DFT results

Compound; Symmetry; Method; Largest atom-resolved magnetic moment [μ_B]; Saturation magnetization [T]; FM stabilisation energy against the most favourable competing order [meV per magnetic atom]
Li4Ni3Sn3Sb2O16; No. 8; r2SCAN+U; 1.68; 0.00; -4
MgFeGaO4; No. 74; r2SCAN; 3.95; 0.00; -16